Calculated properties

amorphous Si3N4 with 4.3 NH2 and 4.3 NH per 100 Å² of surface, reaction MoO2Br2 → MoO2Br2* (in which the surface's Si-N bond parts) at a full inhibitor layer of acetic acid (bound by AcOH + NH2* → C2H3O2* + NH3; 4.3 per nm²), 1.16 nm² periodic slab model by rev-vdW-DF2//r2SCAN+rVV10 (remark: not checked against measurements; its edge-sharing tetrahedra may be unusually reactive; one patch of a glass that a learned potential made; the slab has a lower form) -> ΔETS (vs. separated reactants) 0.14 eV, reaction barrier from the adsorbed state 0.88 eV, inhibitor-induced shift in transition-state energy (inhibited minus uninhibited surface, each at its best site) 0.30 eV, reaction energy before product desorption, relative to the separated reactants -0.78 eV
amorphous SiO2 with 4.1 OH per nm², reaction O-[C5H13O2Si]* + MoF6 → O-MoF5* + [C5H13O2Si]F at a full inhibitor layer of trimethoxy(propyl)silane (bound by Si(nPr)(OMe)3 + H* → SiC5H13O2* + CH4O; 2.8 per nm²), less one molecule per cell,, 1.45 nm² cell by rev-vdW-DF2//r2SCAN+rVV10 (remark: not checked against measurements; from a constrained structure, not a true saddle; one patch of a glass that a learned potential made; the slab has a lower form) -> ΔETS (vs. separated reactants) 1.48 eV, reaction barrier from the adsorbed state 1.92 eV
bare Ru(0001) slab, reaction Ru(dmbd)(CO)3 → C9H9O3Ru* + H* (by C-H scission; Ru(dmbd)(CO)3 = tricarbonyl(2,3-dimethylbutadiene)ruthenium) at a full inhibitor layer of butanal (bound by butanal → C4H7O* + ½ H2; 3.8 per nm²), less one molecule per cell,, 1.57 nm² periodic slab model by optB88-vdW//r2SCAN+rVV10 (remark: not checked against measurements) -> ΔETS (vs. separated reactants) -0.03 eV, reaction barrier from the adsorbed state 0.67 eV, inhibitor-induced shift in transition-state energy (inhibited minus uninhibited surface, each at its best site) 2.84 eV, reaction energy before product desorption, relative to the separated reactants -0.73 eV
amorphous Al2O3 film surface with an areal OH density of 7.2/nm², reaction Mo(CO)6 → Mo(CO)5* + CO at a full inhibitor layer of HCOOH (bound by HCOOH + OH* → CHO2* + H2O; 4.5 per nm²), less one molecule per cell,, 1.11 nm² periodic slab model by optB88-vdW//r2SCAN+rVV10 (remark: not checked against measurements; one patch of a glass that a learned potential made; the slab has a lower form) -> ΔETS (vs. separated reactants) 0.65 eV, reaction barrier from the adsorbed state 1.46 eV, reaction energy before product desorption, relative to the separated reactants 0.54 eV, reaction energy including product desorption, relative to the separated reactants 0.77 eV